crystal	space group	system	functional	remark	result
hexagonal Sc2Ga4O9(10-14) slab	P63/mcm, no. 193	-	r2SCAN	-	γ_surf 1.4 J/m²
Zn8FeGa3O9N3	P1	(120) surface	r2SCAN	-	γ_surf 1.2 J/m²
rhombohedral ErCl2	R3m, no. 160	-	HSE06	4f levels left out	computed E_gap 1.4 eV
cubic Pt4HgSn7	P-43m, no. 215	-	BEEF-vdW	-	computed E_gap 0.0 eV
tetragonal MnRuGa2	I4/mmm, no. 139	-	r2SCAN	-	density ρ 8.79 g/cm³; cohesive energy Ec 4.12 eV atom⁻¹; total density of states (TDOS) at EF 0.284 per eV per atom
NbCr2C2	Cmcm	-	r2SCAN	-	volume 11 Å3/atom
monoclinic Ca8(HTe)(OH)15	Cm, no. 8	-	r²SCAN+rVV10	-	exfoliation energy normalised by in-plane area 13.0 meV/Å²
tetragonal BaPtAu2Ga4	P4/mmm, no. 123	-	PBEsol	-	modulus of elasticity in shear 25 GPa; elastic modulus (E) 69 GPa
monoclinic Sn3O2Br2	C2/m, no. 12	-	r²SCAN+rVV10	-	volume 24 Å3/atom
cubic KBiTe2(110) slab	Fd-3m, no. 227	-	r2SCAN	-	γ_surf 0.3 J/m²
trigonal TlCoTe2	P-3m1, no. 164	-	r²SCAN+rVV10	-	E_form -0.2 eV atom⁻¹
monoclinic Ga6SnO10F2(010) slab	Cm, no. 8	-	r²SCAN+rVV10	-	EA (semi-local DFT) 4.93 eV; E_vac − E_VBM (semilocal DFT) 7.60 eV
monoclinic BeB10C4	C2, no. 5	-	HSE06	-	computed minimum vertical gap between the valence and conduction bands 2.31 eV
rhombohedral GaVCl3	R3c, no. 161	-	r²SCAN+rVV10	-	electron effective mass 1.53 m0
monoclinic BiSbSiO5	P21, no. 4	-	r2SCAN	-	E_form -1.9 eV atom⁻¹
LiThAl44Si14	P4/m	-	r2SCAN	-	E_form 0.1 eV atom⁻¹
rhombohedral Sc2ZrC2	R-3m, no. 166	-	r²SCAN+rVV10	-	volume 16 Å3/atom
monoclinic Sr3Ir5Te13	C2/m, no. 12	-	PBEsol	-	magnetization M 0.0 μB per atom
monoclinic Sr4RhSn2O10(100) slab	P21/c, no. 14	-	r2SCAN	-	γ_surf 0.8 J/m²
tetragonal Sr2InO3Cl	P4/nmm, no. 129	-	r²SCAN+rVV10	-	volume 17 Å3/atom
orthorhombic LiCuO2	Cmcm, no. 63	-	r2SCAN	-	volume 9 Å3/atom
tetragonal Ac3SiN4F	I4/mcm, no. 140	-	r2SCAN	-	electronic contribution to the dielectric constant from r2SCAN 6.38
trigonal LaSnAsO	P-3m1, no. 164	-	r²SCAN+rVV10	-	volume 23 Å3/atom
cubic Sc2Mo3O12	Ia-3d, no. 230	-	r2SCAN	-	single-particle level of the hole polaron measured from the VBM 2.06 eV; hole self-trapping energy 0.70 eV